InPdSr (space group P-6m2, hexagonal) by DFT (PBEsol) → elastic stiffness c13 33.05 GPa, elastic stiffness c33 41.15 GPa, elastic stiffness c44 20.83 GPa, Drude plasma energy ħω_p averaged over directions 5.353 eV, basal-plane Drude plasma energy ħω_p 5.805 eV, ħω_p,c 4.308 eV
FeB-type TiSi (space group Pnma), -0.5% biaxial strain in the (001) plane by LAK → volume 14.9 A^3/atom
Br$_{2}$ILi (space group P6$_{3}$/mmc, hexagonal) by HSE06 hybrid DFT → theoretical minimum direct band gap 1.885 eV, harmonic average of the effective mass of holes over crystal directions 1.196 m0, elastic stiffness c11 19.00 GPa, elastic stiffness c12 7.96 GPa, elastic stiffness c13 10.23 GPa, elastic stiffness c33 86.02 GPa
CSi$_{7}$ (space group P-4m2, tetragonal), at p = 15 GPa by DFT (PBEsol) → density of states N(E) averaged over approximately E$_{F}$ ± 0.2 eV 0.090 states/eV per atom
TaNbGe2Si2 (space group Amm2) by PET-MAD-S 1.6 (machine-learned potential) → lowest Γ-point phonon frequency excluding acoustic modes (imaginary reported as negative) 134.2 cm^-1
Mn$_{2}$O$_{6}$SnZn (space group R3, rhombohedral) by B1WC → theoretical bandgap 1.62 eV
CdMg$_{2}$Se$_{5}$Zn$_{2}$ (space group I-4m2, tetragonal) by PET-OMAD-S (machine-learned potential) → lowest Γ-point phonon frequency excluding acoustic modes (imaginary reported as negative) 40.08 cm^-1, mean phonon thermal conductivity κ$_{ph}$ at a temperature of 300 K 6.156 W m-1 K-1, κ$_{lat}$ ⊥ c at room temperature 7.332 W m-1 K-1, mean phonon thermal conductivity κ$_{ph}$ at room temperature, excluding phonon-isotope scattering 6.338 W m-1 K-1
EuIO$_{4}$Sc$_{2}$ (space group P4/mmm, tetragonal) by r2SCAN meta-GGA → volume 16.5 A^3/atom
AsAuBaSr (space group F-43m, cubic) by DFT (PBEsol) → elastic stiffness c44 20.67 GPa, Hill-averaged Poisson ratio 0.264, longitudinal sound velocity v$_{l}$ (polycrystalline) 3.275 km/s, aggregate shear-wave velocity V$_{S}$ 1.856 km/s, Debye temperature from elastic constants 201.4 K
LaPt5P (space group P4/mmm) by HSE06 hybrid DFT → density of states N(E) averaged over approximately E$_{F}$ ± 0.2 eV 0.338 states/eV per atom
calcium titanate (space group Imma, orthorhombic) by HSE06 hybrid DFT → density 4.060 g/cm3, average nearest-neighbor distance ⟨d$_{NN}$⟩ 2.021 Å, lattice constant a 5.412 Å, b 7.589 Å, length of lattice vector c 5.414 Å, mean Ti-site bond distance (CN = 6) 1.944 Å; vs experiment: CaTiO3 (orthorhombic phase II, Pnma): density = 4.1 g/cm³ (298 K)
Ge$_{3}$SSe$_{2}$Y$_{6}$ (space group C2/m, monoclinic), +1.5% equibiaxial strain in (001) by OFR2 → volume 24.2 A^3/atom
ordered HgSe$_{0.5}$Te$_{0.5}$ (space group R3m, rhombohedral), +3% equibiaxial strain in (11-20) by r2SCAN meta-GGA (remark: without LO-TO splitting) → maximum zone-center phonon frequency (no LO-TO splitting) 158 cm^-1
Al$_{6}$Hf$_{2}$Ru$_{3}$Ti (space group Imm2, orthorhombic) by PET-MAD-S 1.6 (machine-learned potential) → aggregate shear-wave velocity V$_{S}$ 2.555 km/s, Debye temperature from elastic constants 344.8 K
CMo$_{2}$N$_{2}$Ta (space group Cm, monoclinic) by r2SCAN meta-GGA → formation energy per atom -0.66 eV/atom
I$_{6}$K$_{2}$LaTl (space group R3, rhombohedral) by PET-OMAD-S (machine-learned potential) (remark: without LO-TO splitting) → maximum zone-center phonon frequency (no LO-TO splitting) 112 cm^-1
Au2AgCd (space group P4/mmm) by rev-vdW-DF2 → density of states N(E) averaged over approximately E$_{F}$ ± 0.4 eV 0.289 states/eV per atom
As$_{3}$BIn$_{3}$Sb (space group Pm, monoclinic) by r2SCAN meta-GGA (remark: without LO-TO splitting) → maximum zone-center phonon frequency (no LO-TO splitting) 509 cm^-1
SeTe$_{2}$Zn$_{3}$ (space group Cc, monoclinic) by DFT (PBEsol) (remark: doubtful) → total (electronic + ionic) dielectric constant 11.3
Zr2AlN (space group R3m) by r2SCAN meta-GGA → ρλ figure of merit for basal-plane transport 14.54 10⁻¹⁶ Ω m², ρ$_{0λ}$ along c 23.82 10⁻¹⁶ Ω m²
IrSrTa (space group P4/nmm, tetragonal) by DFT-LDA → formation energy per atom -0.34 eV/atom
Mn2HgSeTe2 (space group Cm) by r2SCAN+rVV10 (remark: not the ground state) → largest on-site spin moment 4.550 μB
AlIrMgTi (space group F-43m, cubic), fixed TiIrZnAl cell by TASK → theoretical bandgap 1.30 eV
CsPSSe$_{2}$ (space group Immm, orthorhombic) by MS1 → formation energy per atom -0.67 eV/atom
Al2Hf2O7 (space group C2/m) by DD-r2SCANH → theoretical bandgap 6.74 eV
ordered GaAs$_{0.8}$Sb$_{0.2}$ (space group R3m, rhombohedral) by HISS+SOC → theoretical bandgap 0.62 eV
Sn3CdO4 (space group Amm2) by vdW-DF3-opt2 → density of states N(E) averaged over approximately E$_{F}$ ± 0.2 eV 0.049 states/eV per atom
Ti3Ni3In2Ga (space group Amm2) by r2SCAN meta-GGA → density 7.552 g/cm3, average nearest-neighbor distance ⟨d$_{NN}$⟩ 2.512 Å, lattice constant a 3.205 Å, b 12.12 Å, length of lattice vector c 7.005 Å, mean separation ⟨d⟩ between gallium and its 4 closest neighbors 2.424 Å
Al$_{2}$MgTe$_{4}$ (space group P-42m, tetragonal) by DFT (PBEsol) → bulk modulus B 32 GPa
W2SnP (space group P4mm) by DFT (PBEsol) → bulk modulus B 176 GPa
MoNbTiZn (space group P4mm, tetragonal) by r2SCAN meta-GGA → phonon contribution to the basal-plane electrical resistivity at room temperature 40.00 μΩ cm, phonon-limited resistivity along the c axis at room temperature 46.91 μΩ cm, electron-phonon coupling strength λ 0.643, conduction-electron mean free path at room temperature 3.271 nm
MgO$_{4}$Sc$_{2}$ (space group R3m, rhombohedral) by DFT (PBEsol) → volume 12.0 A^3/atom